Calculated properties

At the r2SCAN+rVV10 level, Na2HfCl6 (P-31m) shows a theoretical density of 3.29 g/cm3, a signed distance to the hull of all other phases (positive above) of 23 meV atom⁻¹ and a cohesive energy of 4.04 eV atom⁻¹.
According to DFT (r2SCAN), HfWN (P4/nmm, tetragonal) has a theoretical density of 15.75 g/cm3, a cohesive energy of 7.58 eV atom⁻¹ and a density of states at the Fermi level of 0.421 per eV per atom.
According to r2SCAN+D4, GaMoO4 (C2/m, monoclinic) has a theoretical density of 6.16 g/cm3 and a signed distance to the hull of all other phases (positive above) of -2 meV atom⁻¹.
At the r2SCAN+rVV10 level, Hg3AsSe4Br (P63mc, hexagonal) shows a theoretical density of 7.22 g/cm3, a signed distance to the hull of all other phases (positive above) of -6 meV atom⁻¹ and a cohesive energy of 2.25 eV atom⁻¹.
At the DFT (r2SCAN) level, NaAlGe (P4/nmm, tetragonal) shows a theoretical density of 3.22 g/cm3, a signed distance to the hull of all other phases (positive above) of -120 meV atom⁻¹, a cohesive energy of 3.11 eV atom⁻¹ and a density of states at the Fermi level of 0.10 per eV per atom.
According to DFT (r2SCAN), SrCuN (P42/mmc, tetragonal) has a theoretical density of 5.28 g/cm3, a signed distance to the hull of all other phases (positive above) of 28 meV atom⁻¹, a cohesive energy of 4.01 eV atom⁻¹ and a density of states at the Fermi level of 0.02 per eV per atom.
At the DFT (r2SCAN) level, NaYGeSe4 (P21, monoclinic) shows a theoretical density of 4.26 g/cm3, a signed distance to the hull of all other phases (positive above) of 54 meV atom⁻¹ and a cohesive energy of 3.97 eV atom⁻¹.
At the DFT (r2SCAN) level, MgIrH (P4/mmm, tetragonal) shows a theoretical density of 11.02 g/cm3, a signed distance to the hull of all other phases (positive above) of 91 meV atom⁻¹, a cohesive energy of 4.05 eV atom⁻¹ and a density of states at the Fermi level of 0.28 per eV per atom.
At the DFT (r2SCAN) level, Pd3TlPbS2 (R-3m, rhombohedral) shows a theoretical density of 9.21 g/cm3, a signed distance to the hull of all other phases (positive above) of 3 meV atom⁻¹, a cohesive energy of 3.76 eV atom⁻¹ and a density of states at the Fermi level of 0.63 per eV per atom.
At the DFT (r2SCAN) level, Tl2CaF4 (I4/mmm) shows a theoretical density of 6.51 g/cm3, a signed distance to the hull of all other phases (positive above) of 20 meV atom⁻¹ and a cohesive energy of 4.27 eV atom⁻¹.
At the r2SCAN+rVV10 level, CaCd2I4Br2 (Pmmn, orthorhombic) shows a theoretical density of 4.89 g/cm3 and a cohesive energy of 2.72 eV atom⁻¹.
At the DFT (r2SCAN) level, Ti3Sb (Pm-3n, cubic) shows a theoretical density of 6.15 g/cm3, a signed distance to the hull of all other phases (positive above) of -38 meV atom⁻¹ and a density of states at the Fermi level of 0.64 per eV per atom.
At the DFT (r2SCAN) level, CeNiGe (F-43m, cubic) shows a theoretical density of 7.59 g/cm3 and a cohesive energy of 4.85 eV atom⁻¹.
At the DFT (r2SCAN) level, Li2MgPdO3 (Pmmm, orthorhombic) shows a theoretical density of 4.47 g/cm3, a signed distance to the hull of all other phases (positive above) of 33 meV atom⁻¹ and a cohesive energy of 4.38 eV atom⁻¹.
At the DFT (r2SCAN) level, LiSb3O4I2 (P1, triclinic) shows a theoretical density of 5.39 g/cm3, a signed distance to the hull of all other phases (positive above) of 34 meV atom⁻¹ and a cohesive energy of 3.54 eV atom⁻¹.
At the DFT (r2SCAN) level, Nb4Re3Ge (Im-3m, cubic) shows a theoretical density of 12.79 g/cm3, a cohesive energy of 6.68 eV atom⁻¹ and a density of states at the Fermi level of 0.829 per eV per atom.
According to DFT (r2SCAN), LiSn2 (P4/mmm, tetragonal) has a theoretical density of 5.83 g/cm3, a signed distance to the hull of all other phases (positive above) of 114 meV atom⁻¹, a cohesive energy of 2.80 eV atom⁻¹ and a density of states at the Fermi level of 0.36 per eV per atom.
According to DFT (r2SCAN), NaHfOsH6 (F-43m, cubic) has a theoretical density of 8.62 g/cm3, a cohesive energy of 3.55 eV atom⁻¹ and a density of states at the Fermi level of 0.334 per eV per atom.
According to DFT (r2SCAN), Co4BeGaSi2 (R-3m, rhombohedral) has a theoretical density of 7.52 g/cm3, a cohesive energy of 4.72 eV atom⁻¹ and a density of states at the Fermi level of 0.294 per eV per atom.
According to r2SCAN+U, CuNiMn2O6 (R3) has a theoretical density of 5.70 g/cm3 and a signed distance to the hull of all other phases (positive above) of 15 meV atom⁻¹.
At the DFT (r2SCAN) level, GeAs (I4mm) shows a theoretical density of 6.01 g/cm3, a signed distance to the hull of all other phases (positive above) of 149 meV atom⁻¹, a cohesive energy of 3.29 eV atom⁻¹ and a density of states at the Fermi level of 0.24 per eV per atom. Experiment gives it a density of 6.1 g/cm³ (tetragonal high-pressure phase (distorted NaCl), quenched, X-ray density).
According to r2SCAN+rVV10, KP8 (P2/c, monoclinic) has a theoretical density of 2.04 g/cm3, a signed distance to the hull of all other phases (positive above) of 24 meV atom⁻¹ and a cohesive energy of 3.44 eV atom⁻¹.
At the DFT (r2SCAN) level, Y2AlSi2 (P4/mbm, tetragonal) shows a theoretical density of 4.28 g/cm3, a signed distance to the hull of all other phases (positive above) of 9 meV atom⁻¹, a cohesive energy of 5.00 eV atom⁻¹ and a density of states at the Fermi level of 0.28 per eV per atom.
At the optB88-vdW level, PbGe2Se3 (Cmc21, orthorhombic) shows a theoretical density of 6.24 g/cm3.
At the DFT (r2SCAN) level, NaMgH3 (Pm-3m, cubic) shows a theoretical density of 1.49 g/cm3, a signed distance to the hull of all other phases (positive above) of 18 meV atom⁻¹ and a cohesive energy of 2.24 eV atom⁻¹.
At the DFT (r2SCAN) level, Ca3Pd (Pnma, orthorhombic) shows a theoretical density of 2.99 g/cm3, a signed distance to the hull of all other phases (positive above) of 0 meV atom⁻¹, a cohesive energy of 3.01 eV atom⁻¹ and a density of states at the Fermi level of 0.59 per eV per atom.
According to DFT (r2SCAN), Na2PbO3 (C2/m) has a theoretical density of 6.41 g/cm3, a signed distance to the hull of all other phases (positive above) of -109 meV atom⁻¹ and a cohesive energy of 3.74 eV atom⁻¹.
At the DFT (r2SCAN) level, Be2ThTe4 (Cccm) shows a theoretical density of 6.57 g/cm3, a signed distance to the hull of all other phases (positive above) of 92 meV atom⁻¹ and a cohesive energy of 4.01 eV atom⁻¹.
According to DFT (r2SCAN), Cs2Al[B(OH)4](OH)4 (P4/n) has a theoretical density of 3.07 g/cm3, a signed distance to the hull of all other phases (positive above) of 15 meV atom⁻¹ and a cohesive energy of 4.32 eV atom⁻¹.
At the DFT (r2SCAN) level, Sn2PoTe (P4/mmm) shows a theoretical density of 7.12 g/cm3, a signed distance to the hull of all other phases (positive above) of 7 meV atom⁻¹, a cohesive energy of 2.93 eV atom⁻¹ and a density of states at the Fermi level of 0.01 per eV per atom.
At the r2SCAN+rVV10 level, CuCNO (Cmcm) shows a theoretical density of 3.53 g/cm3, a signed distance to the hull of all other phases (positive above) of 872 meV atom⁻¹ and a cohesive energy of 4.53 eV atom⁻¹.
At the DFT (r2SCAN) level, CaNH (Pmmn, orthorhombic) shows a theoretical density of 2.62 g/cm3, a signed distance to the hull of all other phases (positive above) of 49 meV atom⁻¹ and a cohesive energy of 3.95 eV atom⁻¹.